Computed values

We ran r²SCAN on orthorhombic GdVB4 [Cmmm] and found that its largest atomic moment is 6.96 μB, its magnetisation is 1.32 T, its size of the spin polarisation at Fermi level is 23 % and its lead of parallel spins over the best other order is 5 meV per magnetic atom.

When tetragonal Gd2MgPd2 [P4/mbm] is calculated with r²SCAN, the net magnetic moment is 0.00 μB per atom.

We ran r2SCAN+U+rVV10 on monoclinic sodium hexachlorotitanate(III) [P21/c] and found that its theoretical least direct gap is 1.76 eV.

When Cs2NaLuH6 [Fm-3m] is calculated with GGA-PBE, the bulk modulus is 17 GPa.

When cubic NaAcTe2 [Fm-3m] is calculated with GGA-PBE, the net magnetic moment is 0.00 μB per atom.

We ran RPBE against the same mixture relaxed again on Li3DyS3 [Pm] (compare: mixture) and found that its energy in RPBE above the mixture of its competing phases is 21 meV per atom.

When triclinic TlAgZn3Te5 [P1] is calculated with r2SCAN+rVV10, the net magnetic moment is 0.00 μB per atom.

When orthorhombic BeSiO3 [C2221] is calculated with r2SCAN0, the formation energy is -2.93 eV per atom.

When orthorhombic MgV2Te2Se [Ama2] (transition: Néel) is calculated with r2SCAN+rVV10 fit to orders, mean field, the mean-field Néel temperature by the fit to orders is 632 K.

When monoclinic KLaSiS4 [P21] is calculated with r²SCAN, the volume is 26.3 Å³ per atom.

When Ti4Re2Cu [I4mm] is calculated with r²SCAN, the formation energy is -0.29 eV per atom.

When monoclinic SrLaFe2O6 [C2/m] is calculated with r2SCAN+U, the energy to give off O2 is 1.44 eV per molecule and the mass that the first step gives off as O2 is 1.8 %.

We ran r2SCAN+U+rVV10 on monoclinic Rb2MoSCl4 [C2/m] and found that its volume is 27.5 Å³ per atom.

When orthorhombic La2SnS5 [Pbam] is calculated with a fit to the RPA's screening (on r2SCAN's bands), the inverse range of the screening is 1.30 Å⁻¹.

We ran GGA-PBE on hexagonal Y3Ni3AsP2 [P-62m] and found that its formation energy is -1.03 eV per atom.

When monoclinic Tl2Hg2PdCl8 [C2/m] is calculated with r2SCAN+rVV10, the formation energy is -0.97 eV per atom.

We ran r²SCAN on RbNpO3 [Pm-3m] and found that its largest atomic moment is 1.84 μB and its magnetisation is 0.00 T.

When orthorhombic rubidium telluride [Pbcm] is calculated with r²SCAN, the formation energy is -1.17 eV per atom.

When cubic Rh2TiAl [Fm-3m] is calculated with r²SCAN, the volume is 14.0 Å³ per atom.

We ran r²SCAN on monoclinic BaHg2Sn2 [C2/m] and found that its formation energy is -0.47 eV per atom.

We ran r2SCAN+rVV10 on rhombohedral Li4NbSe2Cl3 [R-3m] and found that its formation energy is -1.77 eV per atom.

We ran DD-RSH-CAM with spin-orbit coupling on Lu4Hf3O12 [P-1] and found that its theoretical excess of the least direct gap over the band gap by DD-RSH-CAM is 0.00 eV.

We ran r2SCAN+rVV10 on tetragonal SrMnO2 [P4/mmm] and found that its theoretical band gap is 0.00 eV.

When rhombohedral ordered CoI0.75Br2.25 [R-3] is calculated with HSE06, the theoretical band gap is 2.18 eV.

When InGaI2 [Pmma] is calculated with r²SCAN, the formation energy is -0.42 eV per atom.

When rhombohedral magnesium aluminate [R3m] is calculated with HSE06, the formation energy is -3.05 eV per atom. Experimentally, MgAl2O4 (Fd-3m) has a formation enthalpy of -2299.9 kJ/mol (298 K).

We ran r2SCAN+U on Li2FeO3 [C2/m] and found that its density is 4.03 g/cm³.

When monoclinic NiNbN2 [C2/m] is calculated with r2SCAN+rVV10 (remark: the magnetic order is undecided), the largest atomic moment is 0.90 μB, the magnetisation is 0.24 T, the size of the spin polarisation at Fermi level is 98 % and the lead of parallel spins over the best other order is 2.7 meV per magnetic atom.

When orthorhombic ZrTaOsIr [Cmcm] is calculated with GGA-PBE, the shear modulus is 87 GPa and the Young's modulus is 231 GPa.

When orthorhombic Be(HF2)F [I212121] is calculated with GGA-PBE, the volume is 14.7 Å³ per atom.

We ran rev-vdW-DF2 on monoclinic Li2ThSe3 [C2/m] and found that its net magnetic moment is 0.00 μB per atom.

We ran r²SCAN on tetragonal Co2Pt8Si [P4/mmm] and found that its density is 17.40 g/cm³ and its cohesive energy is 5.66 eV/atom.